DFT results

formula; case; functional; remark; result
isolated slab with 6 metal-atom layers built from bulk P21/c Hf0.5Zr0.5O2 in the (-111) orientation; Hf and Zr in alternate planes, bare, doped with 1 Ta for Hf and 1 N for O per 44 Å² cell, dopants in the outermost cation layer; one-shot HSE06 on r2SCAN+rVV10 orbitals and geometries; "not checked against measurements; the k-mesh can miss a band edge"; "IP (surface near the dopants) 7.32 eV; E_vac − E_VBM at the far surface 7.59 eV; E_vac − E_CBM at the surface near the dopants 2.30 eV; electron affinity E_ea of the film face away from the dopants 2.57 eV; calculated band-gap energy (counting any surface states) 5.02 eV"
vacuum-separated Hf0.5Zr0.5O2 (111) slab containing 6 cation planes and constructed from the non-centrosymmetric orthorhombic structure (space group Pca2_1); polar axis c, Hf and Zr in alternate planes, with 1 × (OH⁻ added on the positive face and H⁺ added on the negative face), doped with 1 Sr for Hf and 1 O vacancy per 45 Å² cell, dopants in the middle layers; one-shot HSE06 on r2SCAN+rVV10 orbitals and geometries; "not checked against measurements; the doped film is only metastable; sensitive to the arrangement of H; the k-mesh can miss a band edge"; "IP of the P+ surface 7.36 eV; ionization energy (IE) at the face with negative polarization charge 5.66 eV; electron affinity of the positive polar surface 2.71 eV; E_ea (negatively polarised face) 1.02 eV; calculated band-gap energy (counting any surface states) 4.64 eV"
vacuum-separated ZrO2 (100) slab containing 6 cation planes and constructed from the non-centrosymmetric orthorhombic structure (space group Pca2_1); polar axis c, bare 1×2 supercell (51 Å²), 2 Dy_Zr and 1 V_O in the middle layers; r2SCAN+rVV10; "not checked against measurements; the doped film is only metastable; the k-mesh can miss a band edge; 4f levels left out"; "ionisation potential referenced to the higher of the two faces' vacuum levels 7.58 eV; ionization energy (IE) on the side with the lower vacuum energy 7.26 eV; electron affinity of the surface with the higher vacuum level 3.86 eV; electron affinity χ at the face with the lower vacuum level 3.55 eV; calculated band-gap energy (counting any surface states) 3.72 eV"
isolated slab with 6 metal-atom layers built from bulk P21/c ZrO2 in the (-111) orientation; bare, doped with 1 N for O and 1 F for O per 44 Å² cell, dopants in the second cation layer; r2SCAN+rVV10; "not checked against measurements; the k-mesh can miss a band edge"; "IP (surface near the dopants) 6.93 eV; E_vac − E_VBM at the far surface 6.85 eV; E_vac − E_CBM at the surface near the dopants 3.03 eV; electron affinity E_ea of the film face away from the dopants 2.94 eV; calculated band-gap energy (counting any surface states) 3.90 eV"